{"compound": "NaFeCl4", "space_group": "P212121", "method": "r2SCAN+U+rVV10", "modulus of rigidity (G) [GPa]": 7.6, "Young's modulus [GPa]": 19.7, "lateral contraction ratio ν": 0.30, "ρ [g/cc]": 2.44, "bulk modulus B [GPa]": 16.3, "universal elastic anisotropy (AU)": 0.04}
{"compound": "Ba2AuAs", "space_group": "R3m", "method": "r2SCAN+rVV10", "modulus of rigidity (G) [GPa]": 13.5, "Young's modulus [GPa]": 34.8, "lateral contraction ratio ν": 0.29, "ρ [g/cc]": 6.10, "bulk modulus B [GPa]": 27.8, "universal elastic anisotropy (AU)": 0.33}
{"compound": "Ga2Mg2Pd3", "space_group": "C2/m", "method": "r2SCAN", "modulus of rigidity (G) [GPa]": 24.5, "Young's modulus [GPa]": 68.1, "lateral contraction ratio ν": 0.39, "ρ [g/cc]": 7.34, "bulk modulus B [GPa]": 104, "universal elastic anisotropy (AU)": 6.5}
{"compound": "Zr5Fe4Co", "space_group": "P4/mmm", "method": "r2SCAN", "modulus of rigidity (G) [GPa]": 57.2, "Young's modulus [GPa]": 150, "lateral contraction ratio ν": 0.31, "ρ [g/cc]": 7.57, "bulk modulus B [GPa]": 132, "universal elastic anisotropy (AU)": 0.69}
{"compound": "Gd3O6Sc", "space_group": "Cmc21", "method": "r2SCAN", "modulus of rigidity (G) [GPa]": 61.1, "Young's modulus [GPa]": 160, "lateral contraction ratio ν": 0.31, "ρ [g/cc]": 7.23, "bulk modulus B [GPa]": 141, "universal elastic anisotropy (AU)": 0.66}
{"compound": "CsNa3P4O12·4H2O", "space_group": "Imm2", "method": "r2SCAN", "modulus of rigidity (G) [GPa]": 18.3, "Young's modulus [GPa]": 45.7, "lateral contraction ratio ν": 0.25, "ρ [g/cc]": 2.53, "bulk modulus B [GPa]": 29.4, "universal elastic anisotropy (AU)": 0.35}
{"compound": "BaSrSb2", "space_group": "P-62m", "method": "r2SCAN+rVV10", "modulus of rigidity (G) [GPa]": 17.8, "Young's modulus [GPa]": 45.5, "lateral contraction ratio ν": 0.28, "ρ [g/cc]": 4.86, "bulk modulus B [GPa]": 33.7, "universal elastic anisotropy (AU)": 0.20}
{"compound": "FeHfO6Sb", "space_group": "P42nm", "method": "r2SCAN+U", "modulus of rigidity (G) [GPa]": 103, "Young's modulus [GPa]": 266, "lateral contraction ratio ν": 0.29, "ρ [g/cc]": 7.18, "bulk modulus B [GPa]": 208, "universal elastic anisotropy (AU)": 1.3}
{"compound": "Ni4PdV", "space_group": "F-43m", "method": "r2SCAN", "modulus of rigidity (G) [GPa]": 108, "Young's modulus [GPa]": 278, "lateral contraction ratio ν": 0.28, "ρ [g/cc]": 9.32, "bulk modulus B [GPa]": 213, "universal elastic anisotropy (AU)": 0.05}
{"compound": "HfMnRhZr", "space_group": "P4mm", "method": "r2SCAN", "modulus of rigidity (G) [GPa]": 77.9, "Young's modulus [GPa]": 204, "lateral contraction ratio ν": 0.31, "ρ [g/cc]": 10.7, "bulk modulus B [GPa]": 178, "universal elastic anisotropy (AU)": 0.30}
{"compound": "NpPS4", "space_group": "I41/acd", "method": "r2SCAN", "modulus of rigidity (G) [GPa]": 20.0, "Young's modulus [GPa]": 51.2, "lateral contraction ratio ν": 0.28, "ρ [g/cc]": 4.53, "bulk modulus B [GPa]": 38.4, "universal elastic anisotropy (AU)": 0.34}
{"compound": "Ga2GeN4Zn", "space_group": "I-42m", "method": "r2SCAN", "modulus of rigidity (G) [GPa]": 108, "Young's modulus [GPa]": 273, "lateral contraction ratio ν": 0.26, "ρ [g/cc]": 6.10, "bulk modulus B [GPa]": 192, "universal elastic anisotropy (AU)": 1.0}
{"compound": "AgAuPt", "space_group": "C2/m", "method": "r2SCAN", "modulus of rigidity (G) [GPa]": 39.6, "Young's modulus [GPa]": 110, "lateral contraction ratio ν": 0.39, "ρ [g/cc]": 16.7, "bulk modulus B [GPa]": 165, "universal elastic anisotropy (AU)": 1.6}
{"compound": "CuMgTe3Y", "space_group": "P21/m", "method": "r2SCAN+rVV10", "modulus of rigidity (G) [GPa]": 23.0, "Young's modulus [GPa]": 59.1, "lateral contraction ratio ν": 0.29, "ρ [g/cc]": 5.85, "bulk modulus B [GPa]": 44.2, "universal elastic anisotropy (AU)": 1.5}
{"compound": "Dion–Jacobson layered perovskite rubidium calcium tantalate", "method": "r2SCAN", "modulus of rigidity (G) [GPa]": 35.7, "Young's modulus [GPa]": 95.9, "lateral contraction ratio ν": 0.35, "ρ [g/cc]": 6.27, "bulk modulus B [GPa]": 94.5, "universal elastic anisotropy (AU)": 18}
{"compound": "parkerite-type Bi2Rh3Se2", "method": "r2SCAN", "modulus of rigidity (G) [GPa]": 26.4, "Young's modulus [GPa]": 68.2, "lateral contraction ratio ν": 0.29, "ρ [g/cc]": 9.89, "bulk modulus B [GPa]": 47.1, "universal elastic anisotropy (AU)": 1.0}
{"compound": "IrPt3Si4Zr2", "space_group": "P-4m2", "method": "r2SCAN", "modulus of rigidity (G) [GPa]": 95.3, "Young's modulus [GPa]": 248, "lateral contraction ratio ν": 0.30, "ρ [g/cc]": 11.2, "bulk modulus B [GPa]": 205, "universal elastic anisotropy (AU)": 0.24}
{"compound": "monocalcium gallate (CaGa2O4)", "space_group": "Pna21", "method": "r2SCAN", "modulus of rigidity (G) [GPa]": 41.3, "Young's modulus [GPa]": 107, "lateral contraction ratio ν": 0.30, "ρ [g/cc]": 4.44, "bulk modulus B [GPa]": 85.0, "universal elastic anisotropy (AU)": 0.40}
{"compound": "Al3AuSc3Sn2", "space_group": "P-62m", "method": "r2SCAN", "modulus of rigidity (G) [GPa]": 39.5, "Young's modulus [GPa]": 103, "lateral contraction ratio ν": 0.31, "ρ [g/cc]": 5.99, "bulk modulus B [GPa]": 88.0, "universal elastic anisotropy (AU)": 0.36}
{"compound": "MoNbS8W2", "space_group": "Pmm2", "method": "r2SCAN+rVV10", "modulus of rigidity (G) [GPa]": 38.1, "Young's modulus [GPa]": 94.1, "lateral contraction ratio ν": 0.24, "ρ [g/cc]": 6.12, "bulk modulus B [GPa]": 43.9, "universal elastic anisotropy (AU)": 6.3}
{"compound": "Ti9In2Ga", "space_group": "P4/mmm", "method": "r2SCAN", "modulus of rigidity (G) [GPa]": 34.3, "Young's modulus [GPa]": 92.4, "lateral contraction ratio ν": 0.35, "ρ [g/cc]": 5.59, "bulk modulus B [GPa]": 101, "universal elastic anisotropy (AU)": 14}
{"compound": "KLaP4O12", "space_group": "P21", "method": "r2SCAN", "modulus of rigidity (G) [GPa]": 32.1, "Young's modulus [GPa]": 77.3, "lateral contraction ratio ν": 0.21, "ρ [g/cc]": 3.22, "bulk modulus B [GPa]": 42.8, "universal elastic anisotropy (AU)": 0.42}
{"compound": "TaAs", "space_group": "I41md", "method": "r2SCAN", "modulus of rigidity (G) [GPa]": 104, "Young's modulus [GPa]": 264, "lateral contraction ratio ν": 0.27, "ρ [g/cc]": 12.2, "bulk modulus B [GPa]": 186, "universal elastic anisotropy (AU)": 0.52}
{"compound": "MgZrIn2", "space_group": "P4/mmm", "method": "r2SCAN", "modulus of rigidity (G) [GPa]": 53.5, "Young's modulus [GPa]": 131, "lateral contraction ratio ν": 0.23, "ρ [g/cc]": 6.68, "bulk modulus B [GPa]": 80.2, "universal elastic anisotropy (AU)": 0.04}
{"compound": "Ca3In12Zn", "space_group": "P4/mmm", "method": "r2SCAN", "modulus of rigidity (G) [GPa]": 15.7, "Young's modulus [GPa]": 41.8, "lateral contraction ratio ν": 0.33, "ρ [g/cc]": 6.44, "bulk modulus B [GPa]": 42.1, "universal elastic anisotropy (AU)": 0.28}
{"compound": "MgRh4Zn2Zr", "space_group": "P4/mmm", "method": "r2SCAN", "modulus of rigidity (G) [GPa]": 75.2, "Young's modulus [GPa]": 197, "lateral contraction ratio ν": 0.31, "ρ [g/cc]": 9.35, "bulk modulus B [GPa]": 173, "universal elastic anisotropy (AU)": 0.25}
{"compound": "dirubidium oxalate (Rb2C2O4)", "space_group": "Pbam", "method": "r2SCAN", "modulus of rigidity (G) [GPa]": 11.5, "Young's modulus [GPa]": 30.9, "lateral contraction ratio ν": 0.34, "ρ [g/cc]": 3.35, "bulk modulus B [GPa]": 31.4, "universal elastic anisotropy (AU)": 3.0}
{"compound": "Ba3BiP", "space_group": "Pnma", "method": "r2SCAN+rVV10", "modulus of rigidity (G) [GPa]": 12.3, "Young's modulus [GPa]": 32.2, "lateral contraction ratio ν": 0.31, "ρ [g/cc]": 5.01, "bulk modulus B [GPa]": 28.3, "universal elastic anisotropy (AU)": 0.44}
{"compound": "bichromate of potash (K2Cr2O7)", "space_group": "C2/c", "method": "r2SCAN", "modulus of rigidity (G) [GPa]": 11.1, "Young's modulus [GPa]": 28.9, "lateral contraction ratio ν": 0.30, "ρ [g/cc]": 2.75, "bulk modulus B [GPa]": 23.8, "universal elastic anisotropy (AU)": 1.4, "experiment": "K2Cr2O7 (triclinic, P-1): density = 2.69 g/cm³"}
{"compound": "CuHfTi", "space_group": "P4/nmm", "method": "r2SCAN", "modulus of rigidity (G) [GPa]": 60.0, "Young's modulus [GPa]": 156, "lateral contraction ratio ν": 0.30, "ρ [g/cc]": 9.54, "bulk modulus B [GPa]": 129, "universal elastic anisotropy (AU)": 0.25}
{"compound": "Al3FeRu4", "space_group": "P4/mmm", "method": "r2SCAN", "modulus of rigidity (G) [GPa]": 129, "Young's modulus [GPa]": 326, "lateral contraction ratio ν": 0.26, "ρ [g/cc]": 8.55, "bulk modulus B [GPa]": 226, "universal elastic anisotropy (AU)": 0.17}
{"compound": "GeIrLa", "space_group": "I41md", "method": "r2SCAN", "modulus of rigidity (G) [GPa]": 27.9, "Young's modulus [GPa]": 77.4, "lateral contraction ratio ν": 0.39, "ρ [g/cc]": 9.85, "bulk modulus B [GPa]": 112, "universal elastic anisotropy (AU)": 0.62}